compound; symmetry; theory; calculated energy gap [eV]
ReCO4N3H6; P-1; HSE; 5.02
C19H11NO2; Pc; HSE; 2.12